Computed values

Compound; System; Method; Remark; Result
bare Ru(0001) surface; "(1,3-cyclohexadiene)(p-cymene)ruthenium adsorbed on a full inhibitor layer of (dimethylamino)trimethylsilane (bound by SiMe3(NMe2) → SiC5H14N* + ½ H2; 1.9 per nm²), 1.57 nm² supercell"; r2SCAN+rVV10; -; "closest-contact distance r_min from adsorbate H to inhibitor H 2.09 Å; z(Ru, precursor) − z(top heavy atom, undisturbed layer) 3.4 Å; net charge of the adsorbed molecule by Bader charge analysis 0.00 e"
bare W(110) surface; "tetrakis(dimethylamido)hafnium adsorbed on a full inhibitor layer of thiophene (bound by thiophene → C4H4S*; 2.7 per nm²), 1.48 nm² supercell"; r2SCAN+rVV10; -; "closest-contact distance r_min from adsorbate H to inhibitor H 2.08 Å; z(Hf, precursor) − z(top heavy atom, undisturbed layer) 3.4 Å; net charge of the adsorbed molecule by Bader charge analysis -0.01 e"
bare Co(0001) surface; "bis(ethylcyclopentadienyl)ruthenium adsorbed on a full inhibitor layer of aniline (bound by aniline → C6H6N* + ½ H2; 2.0 per nm²), 1.47 nm² supercell"; r2SCAN+rVV10; the inhibitors move aside, over an unknown barrier; "closest-contact distance r_min from adsorbate H to inhibitor H 2.00 Å; z(Ru, precursor) − z(top heavy atom, undisturbed layer) 2.9 Å; net charge of the adsorbed molecule by Bader charge analysis -0.02 e"
TiN (100), bare; "bis(ethylcyclopentadienyl)ruthenium adsorbed on a full inhibitor layer of butanal (bound by butanal → C4H7O* + ½ H2; 5.6 per nm²), less one molecule per cell,, 1.78 nm² supercell"; r2SCAN+rVV10; -; "closest-contact distance r_min from adsorbate H to inhibitor H 2.23 Å; z(Ru, precursor) − z(top heavy atom, undisturbed layer) 1.6 Å; net charge of the adsorbed molecule by Bader charge analysis 0.01 e"
a-HfO2 with an OH site density of 6.7 sites/nm²; "bis(cyclopentadienyl)dimethylhafnium adsorbed on a full inhibitor layer of acetylacetone (enol) (bound by Hacac + OH* → C5H7O2* + H2O; 3.3 per nm²), 1.19 nm² supercell"; r2SCAN+rVV10; one patch of a glass that a learned potential made; "closest-contact distance r_min from adsorbate H to inhibitor H 2.21 Å; z(Hf, precursor) − z(top heavy atom, undisturbed layer) 2.5 Å; net charge of the adsorbed molecule by Bader charge analysis 0.00 e"
a-SiO2 with an OH site density of 4.1 sites/nm²; "(1,3-cyclohexadiene)(p-cymene)ruthenium adsorbed on a full inhibitor layer of bis(dimethylamino)dimethylsilane (bound by SiMe2(NMe2)2 + H* → SiC4H12N* + C2H7N; 2.1 per nm²), 1.45 nm² supercell"; r2SCAN+rVV10; "one patch of a glass that a learned potential made; the slab has a lower form"; "closest-contact distance r_min from adsorbate H to inhibitor H 2.19 Å; z(Ru, precursor) − z(top heavy atom, undisturbed layer) 1.8 Å; net charge of the adsorbed molecule by Bader charge analysis 0.00 e"
bare Cu(111) surface; "bis(ethylcyclopentadienyl)ruthenium adsorbed on a full inhibitor layer of 1-hexyne (bound by BuCCH → C6H9* + ½ H2; 6.1 per nm²), less one molecule per cell,, 1.48 nm² supercell"; r2SCAN+rVV10; -; "closest-contact distance r_min from adsorbate H to inhibitor H 1.93 Å; z(Ru, precursor) − z(top heavy atom, undisturbed layer) 1.9 Å; net charge of the adsorbed molecule by Bader charge analysis 0.01 e"
a-Al2O3 with an OH site density of 7.2 sites/nm²; "tricarbonyl(trimethylenemethane)ruthenium adsorbed on a full inhibitor layer of butylphosphonic acid (bound by BuPO3H2 + OH* → PC4H10O3* + H2O; 5.4 per nm²), 1.11 nm² supercell"; r2SCAN+rVV10; "one patch of a glass that a learned potential made; the reference layer relaxed to a lower form; the slab has a lower form"; "closest-contact distance r_min from adsorbate H to inhibitor H 2.22 Å; z(Ru, precursor) − z(top heavy atom, undisturbed layer) 0.7 Å; net charge of the adsorbed molecule by Bader charge analysis -0.01 e"
amorphous Si3N4 with 4.3 NH2 and 4.3 NH per nm²; "tricarbonyl(trimethylenemethane)ruthenium adsorbed on a full inhibitor layer of benzotriazole (bound by benzotriazole + NH2* → C6H4N3* + NH3; 3.4 per nm²), 1.16 nm² cell"; r2SCAN+rVV10; "one patch of a glass that a learned potential made; the slab has a lower form"; "closest-contact distance r_min from adsorbate H to inhibitor H 2.17 Å; z(Ru, precursor) − z(top heavy atom, undisturbed layer) 1.3 Å; net charge of the adsorbed molecule by Bader charge analysis -0.03 e"
hydroxylated m-ZrO2(-111) surface (4.5 bridging OH/nm²); "tetrakis(dimethylamido)hafnium adsorbed on a full inhibitor layer of bis(dimethylamino)dimethylsilane (bound by SiMe2(NMe2)2 + H* → SiC4H12N* + C2H7N; 2.3 per nm²), 1.33 nm² supercell"; r2SCAN+rVV10; the reference layer relaxed to a lower form; "closest-contact distance r_min from adsorbate H to inhibitor H 2.22 Å; z(Hf, precursor) − z(top heavy atom, undisturbed layer) 3.3 Å; net charge of the adsorbed molecule by Bader charge analysis 0.00 e"
bare Mo(110) surface; "tetrakis(dimethylamido)hafnium adsorbed on a full inhibitor layer of 3-hexyne (bound by hexyne → C6H9* + ½ H2; 3.3 per nm²), 1.54 nm² supercell"; r2SCAN+rVV10; -; "closest-contact distance r_min from adsorbate H to inhibitor H 2.13 Å; z(Hf, precursor) − z(top heavy atom, undisturbed layer) 3.5 Å; net charge of the adsorbed molecule by Bader charge analysis 0.02 e"
Cu2O(100) with 5.6 bridging OH per nm² (a model of copper's native oxide); "tetrakis(dimethylamido)hafnium adsorbed on a full inhibitor layer of 3-hexyne (bound by hexyne + H* → C6H11*; 2.8 per nm²), 1.43 nm² cell"; r2SCAN+rVV10; -; "closest-contact distance r_min from adsorbate H to inhibitor H 2.23 Å; z(Hf, precursor) − z(top heavy atom, undisturbed layer) 2.6 Å; net charge of the adsorbed molecule by Bader charge analysis 0.01 e"